Formula  Space group  Case  Functional  Remark  Result  measured
lithium niobate-type magnesium titanate  -  -  G0W0+BSE  -  binding energy Eb of the lowest-energy direct exciton 1.060 eV; spectral position of the lowest-energy bright exciton 5.147 eV; refractive index at λ = 589 nm from the Bethe–Salpeter equation 2.111  MgTiO3 (geikielite (hexagonal), R-3): refractive index 2.19 (mean index)
monoclinic KAgPCl6  C2, No. 5  -  DFT (PBEsol)  -  mean atomic volume 27.3 Å³ per atom  -
hexagonal WNbS4  P-6m2, No. 187  -  rVV10  -  heat of formation -1.02 eV/atom  -
tetragonal SnNBr  P4/nmm, No. 129  -  MGGAC  doubtful  D(E) averaged from about 0.2 eV below to about 0.2 eV above EF 0.350 states/eV per atom  -
tetragonal BaSrLi  I4mm, No. 107  -  hybrid DFT (HSE06)  -  mean atomic volume 49.2 Å³ per atom  -
monoclinic NbSn2PtS8  P2/m, No. 10  -  r²SCAN+D3(BJ)  -  lattice parameter a 5.752 Å; unit cell dimension b 7.160 Å; unit-cell parameter c 6.316 Å; density 4.992 g/cc; average nearest-neighbor distance 2.453 Å; conventional unit-cell parameter β 90.24 °  -
trigonal ZnHg2Cu3  P-3m1, No. 164  -  DFT (PBEsol)  -  K0 124 GPa  -
cubic LiInC  F-43m, No. 216  -  TM  -  heat of formation 0.37 eV/atom  -
hexagonal W2AlC  P6_3/mmc, No. 194  -2.25% biaxial strain parallel to (10-10), zero out-of-plane strain  mBEEF  -  D(E) averaged from about 0.2 eV below to about 0.2 eV above EF 0.521 states/eV per atom; strain energy 24.75 meV/atom; average in-plane normal stress (+ tensile, − compressive) -14.31 GPa  -
tetragonal V2Al  I4/mmm, No. 139  -  PET-OMAD-S (machine-learned potential)  without LO-TO splitting  ω_max(Γ) 343 cm⁻¹  -
B19 VPt  -  -  MACE-MPA-0 (machine-learned potential)  without LO-TO splitting  ω_max(Γ) 217 cm⁻¹  -
tetragonal HfNb2N  P4/nmm, No. 129  -  MS1  -  D(E) averaged from about 0.2 eV below to about 0.2 eV above EF 0.742 states/eV per atom  -
tetragonal LuPt2Si2  I4/mmm, No. 139  -  hybrid DFT (HSE06)  without LO-TO splitting  ω_max(Γ) 467 cm⁻¹  -
TiRh2Al3  P4/mmm  -  vdW-DF-cx  -  D(E) averaged from about 0.2 eV below to about 0.2 eV above EF 0.425 states/eV per atom  -
Cs2PuCl6  P-3m1  +2.4% biaxial strain in the (11-20) plane  DFT (PBEsol)  -  magnetization M 0.44 μB per atom  -
tetragonal ordered Ge0.1Si0.9  I-4, No. 82  -  hybrid DFT (HSE06)  -  computed band gap 1.14 eV  -